crystal	symmetry	case	theory	result
Al3As5Ga3Sb	P3m1	+2% (0001) biaxial strain	GFN1-xTB (tight binding)	elastic strain energy 6.775 meV/atom; half-trace of the in-plane stress tensor (compression negative) 2.239 GPa
O3SrTi	Amm2	uniaxial strain ∥ [001]: +3%, transverse dimensions constant	PBEsol	elastic strain energy 7.644 meV/atom; uniaxial normal stress (compression negative) 6.568 GPa
ordered In0.75Ga0.25P0.25As0.75	Pmm2	uniaxial strain ∥ [100]: +1.5%, transverse dimensions constant	LAK	elastic strain energy 1.979 meV/atom; uniaxial normal stress (compression negative) 1.631 GPa
PbSeSnTe	P4/mmm	-3% (001) biaxial strain	PBE	elastic strain energy 23.79 meV/atom; half-trace of the in-plane stress tensor (compression negative) -4.296 GPa
Nb2AsP	Imm2	-1.5% uniaxial strain along [010]	optB88-vdW	elastic strain energy 2.459 meV/atom; uniaxial normal stress (compression negative) -2.873 GPa
WC-type NW	-	-3% (0001) biaxial strain	PET-MAD-S 1.6 (machine-learned potential)	elastic strain energy 38.29 meV/atom; half-trace of the in-plane stress tensor (compression negative) -22.09 GPa
ordered In0.4Ga0.6Sb	Imm2	uniaxial [100] strain of -2.4%	PET-MAD-S 1.6 (machine-learned potential)	elastic strain energy 3.638 meV/atom; uniaxial normal stress (compression negative) -1.577 GPa
InSe	-	2D form, uniaxial ΔL/L_0 = -0.8% along the in-plane direction orthogonal to a shortest lattice vector	PBEsol	elastic strain energy 0.403 meV/atom; in-plane uniaxial stress (+ tensile, − compressive) -0.416 N/m
ferroelectric LiO3Ta	-	+1% (0001) biaxial strain	PET-MAD-S 1.6 (machine-learned potential)	elastic strain energy 1.479 meV/atom; half-trace of the in-plane stress tensor (compression negative) 2.248 GPa
ordered Al0.5In1.5O3	R3	-1% (10-10) biaxial strain	PBE	elastic strain energy 2.174 meV/atom; half-trace of the in-plane stress tensor (compression negative) -2.674 GPa
Hf2S6Zr	-	2D form, biaxially strained in plane by -0.75%	PET-MAD-S 1.6 (machine-learned potential)	elastic strain energy 1.221 meV/atom; average in-plane stress σ_2D (+ tensile, − compressive) -0.678 N/m
ScVC2	R-3m	-2.4% biaxial strain in the (10-10) plane	PET-OMat-S (machine-learned potential)	elastic strain energy 18.03 meV/atom; half-trace of the in-plane stress tensor (compression negative) -11.60 GPa
ordered Sr0.5Ba0.5ZrO3	P4/mmm	sheared by +6.75% between the [001] and [100] axes	PBEsol	elastic strain energy 16.03 meV/atom; shear stress component 5.314 GPa
4H-CSi	P63mc	-4.5% (0001) biaxial strain, out-of-plane dimension fixed	Vashishta (force field)	elastic strain energy 84.94 meV/atom; half-trace of the in-plane stress tensor (compression negative) -34.13 GPa
Cd2HgTe3	P3m1	sheared by +1.5% between the [1-100] and [11-20] axes	r2SCAN	elastic strain energy 0.417 meV/atom; shear stress component 0.242 GPa
GeSi4Sn	Cm	uniaxial strain ∥ [100]: +2.4%, transverse dimensions constant	MACE-MPA-0 (machine-learned potential)	elastic strain energy 4.933 meV/atom; uniaxial normal stress (compression negative) 2.615 GPa